Calculated properties

reconstructed clean m-HfO₂(001) surface, subsequently with O exchanged for 2 Cl (5.7 per nm²), recoil ejection of HfCl2 from the surface, 3.963 eV recoil of HfCl₂ as a whole along the outward surface normal, 1 Hf-O and 2 Hf-Cl bonds to the surface, Hf 1.98 Å below the highest atom, 1.06 nm² cell, 0 K, single trajectory, departing fragment = kicked atoms plus any ligands still attached, minus any atoms that broke away; r2SCAN molecular dynamics (remark: may be off, as the trajectory didn't conserve energy well); rise of the departing fragment (at 596.02 fs) 3.51 Å; rise of the departing fragment (at 749.02 fs) 4.00 Å; rise of the departing fragment (at 887.02 fs) 4.51 Å
initially bare α-quartz SiO2(0001), closed by siloxane bridges, then modified (added HF: 3.5 per nm²), recoil ejection of SiF(OH) from the surface, kick along the outward normal to the group SiF(OH) as a whole, which has 2 Si-O bonds to the surface and whose Si lies 2.08 Å below the highest atom, 1.44 nm² cell at 0 K, one trajectory after a recoil of 19.79 eV, the departing fragment being the kicked atoms with any ligands that hung on them, less any that have broken away; r2SCAN molecular dynamics; rise of the departing fragment (at 7.01 fs) 0.53 Å; rise of the departing fragment (at 14.2 fs) 1.01 Å; rise of the departing fragment (at 23.18 fs) 1.50 Å; rise of the departing fragment (at 35.92 fs) 2.02 Å; rise of the departing fragment (at 66.17 fs) 2.51 Å; rise of the departing fragment (at 119.6 fs) 3.01 Å